Simulation summary

When a Zn atom (bonded to 4 O; 3.98 Å from the defect) at an O vacancy with one H 3.5 Å away (charge -1; as H on metal; the missing O was bonded to 2 Ga and 1 Zn; the metals nearest to the vacant site are Ga at 1.3 Å, Ga at 1.8 Å, Zn at 2.1 Å, Ga at 3.2 Å and Ga at 3.5 Å) in amorphous Ga-Zn oxide (Ga:Zn = 2:1) is calculated with LAK on r2SCAN geometries (remark: such values missed their lab check; a learned potential made the glass; metals trap two of the electrons), the quadrupole coupling C_Q of ⁶⁷Zn is 37.4 MHz.

When the etch step (*N)2Si(OH)2 + H2O(g) → (*N)Si(OH)3 + *NH (H2O breaking the Si-N back bond; once the site has reacted with 1 H2O) on a-Si3N4 with 4.3 NH2/nm² and 4.3 NH/nm² (at the Si that starts bonded to O at 1.65, O at 1.66, N at 1.74 and N at 1.74 Å, whose 1.74 Å bond breaks, 1.16 nm² cell) is calculated with rev-vdW-DF2//r2SCAN+rVV10 (remark: r2SCAN+rVV10 missed its lab check on barriers; its edge-sharing tetrahedra may be unusually reactive; one patch of a glass that a learned potential made; one site of one small amorphous model; the surface is metastable, as it has a lower form), the activation barrier (from the adsorbed state) is 1.47 eV, the transition-state energy (relative to the separated reactants) is 0.78 eV and the reverse barrier is 1.17 eV.